{"formula": "non-crystalline In2O3", "case": "In atom (bonded to 6 O; 3.26 Å from the defect) at interstitial H (charge -1; as H on metal; nearest metals In at 1.8 Å, In at 2.0 Å, In at 2.8 Å, In at 3.2 Å and In at 3.3 Å)", "xc": "LAK on r²SCAN geometries", "remark": "such values missed their lab check, which had only other elements; a learned potential made the glass; usually not the lowest form at this charge", "¹¹⁵In C_Q [MHz]": 200}
{"formula": "a-InGaZnO4 model prepared by cooling at 3 K/ps", "case": "In atom (bonded to 5 O; 2.72 Å from the defect) at an O vacancy (charge +2; the missing O was bonded to 1 In, 1 Ga and 1 Zn; nearest metals Zn at 2.2 Å, Ga at 2.5 Å, In at 2.7 Å, Ga at 3.2 Å and In at 3.4 Å)", "xc": "HSE06 on r²SCAN geometries", "remark": "such values missed their lab check, which had only other elements; a learned potential made the glass", "¹¹⁵In C_Q [MHz]": -487}
{"formula": "amorphous indium gallium zinc oxide with an atomic ratio of In:Ga:Zn = 2:3:1", "case": "In atom (bonded to 5 O; to 6 O without the defect; 2.38 Å from the defect) at an O vacancy (charge +2; the missing O was bonded to 2 In, 1 Ga and 1 Zn; nearest metals Ga at 1.7 Å, Zn at 2.1 Å, In at 2.4 Å, In at 2.5 Å and In at 3.5 Å)", "xc": "LAK on r²SCAN geometries", "remark": "such values missed their lab check, which had only other elements; a learned potential made the glass; includes a lasting rearrangement of the glass", "¹¹⁵In C_Q [MHz]": -302}
{"formula": "amorphous indium gallium zinc oxide with an atomic ratio of In:Ga:Zn = 2:1:2", "case": "In atom (bonded to 5 O at 2.07 to 2.27 Å), pristine structure from quench run 1", "xc": "HSE06 on r²SCAN geometries", "remark": "such values missed their lab check, which had only other elements; a learned potential made the glass", "¹¹⁵In C_Q [MHz]": 219}